Computed values

Rb2WO3(SeO3) in Pnma, (0 0 1) surface / r²SCAN / surface formation energy: 0.20 J/m^2